Compound	Symmetry	System	Method	Remark	Surface energy [J/m²]
PbSe2	I4/mcm	(100) surface, 12.8 Å film	GGA-PBEsol	-	0.39
In3SbTe2	P-3m1	(10-10) surface, 11.2 Å film	PET-OMat-S (machine-learned potential)	-	0.31
LaZrNi2Ge2	P-3m1	(11-20) surface, 8.3 Å film	r2SCAN+rVV10	-	1.87
TlCl	Fm-3m, No. 225	(001) facet, 19.0 Å slab	LDA	doubtful: it includes the strain energy of another functional's geometry	0.13
TaIrCo	P6_3/mmc, No. 194	(10-10) facet, 3.7 Å slab	HSE	doubtful: it includes the strain energy of another functional's geometry	2.66
Ag3Cu4	I4/mmm	(100) surface, 5.7 Å film	HSE	doubtful: it includes the strain energy of another functional's geometry	1.14
ZrIrCoZn	F-43m	(110) surface, 8.7 Å film	r²SCAN	-	2.07
InSn3	P6_3/mmc, No. 194	(0001) facet, 10.9 Å slab	PET-OMAD-S (machine-learned potential)	-	0.38
YAgS2	P3m1	(11-20) surface, 10.0 Å film	r2SCAN+D3(BJ)-ATM	-	0.80
Ti4VGa5	P4/mmm, No. 123	(110) facet, 7.7 Å slab	HSE	doubtful: it includes the strain energy of another functional's geometry	1.71
La3NPBi	P2_1/m, No. 11	(010) facet, 8.6 Å slab	PET-OMat-S (machine-learned potential)	-	0.75
TaWMo3	Cm, No. 8	(010) facet, 6.7 Å slab	r²SCAN	-	3.20
Rh5Ni	P4/mmm, No. 123	(110) facet, 5.7 Å slab	vdW-DF2	doubtful: it includes the strain energy of another functional's geometry	1.77
ScCuSe2	P3m1	(11-20) surface, 15.5 Å film	r²SCAN	-	0.59
CrIrAl2	Fm-3m, No. 225	(110) facet, 4.2 Å slab	GGA-PBEsol	-	2.06
MgCuAs	P6_3mc, No. 186	(10-10) facet, 14.2 Å slab	GGA-PBEsol	-	1.17